formula & symmetry & theory & remark & ScRhTe–YRhTe mixing energy (F-43m endmembers as reference) [meV/atom] \\
\hline
YSc3Rh4Te4 & No. 215 & HSEsol & doubtful: it includes the strain energy of another functional's geometry & 9.68 \\